Formula	Symmetry	System	Theory	Remark	Diffusion barrier at +2% equibiaxial strain in the (001) plane [eV]
Si2N2O	Cmc21	C migration by the vacancy mechanism, path: the lowest for long-range travel along one line, on N's site, paired with a vacancy of N, charge 0	r²SCAN	a rival form or path lies close; it may have changed its form; not checked against measurements	4.872